Computed values

crystal, space group, system, theory, remark, result
titanium niobium silicide TiNbSi4, Pmma, (001) in-plane biaxial strain of -1.5%, revPBE, -, calculated energy gap 0.0 eV
tantalum niobium nitride Ta5NbN6, Cm, at 5 gigapascals, r2SCAN meta-GGA, -, a-axis lattice constant 10.37 angstrom; b 5.797 angstrom; cell parameter along the c axis 5.187 angstrom; ρ 13.30 g cm⁻³; mean NN distance 2.074 angstrom; shortest Nb–neighbor distance in the first coordination shell 2.166 angstrom
SnSi5Ge6, P-4m2, +1.12% shear strain between [110] and [001], GGA-PBE, -, orientationally averaged effective hole mass (harmonic average) 0.101 m0; elastic strain energy 0.532 meV atom⁻¹; τ_shear 0.659 GPa
alpha-GeTe, -, (0001) in-plane biaxial strain of +0.8%, GGA-PBE, -, lowest optical phonon frequency at Γ (imaginary shown as negative) 82.46 cm^-1
ruthenium niobium oxide RuNb3O8, R-3, -, AM05, -, calculated energy gap 0.0 eV
cesium potassium iron oxide Cs3K3FeO4, P63mc, -, r2SCAN meta-GGA, -, total magnetic moment per atom 0.0 μ_B/atom
SbVSe4, P-6m2, -, DFT-LDA, doubtful: it includes the strain energy of another functional's geometry, ΔE_f -0.3 eV/atom
GeSi2N4, R3m, +2.4% [1-100] uniaxial strain, GGA-PBE, -, volume per atom 9 Å^3/atom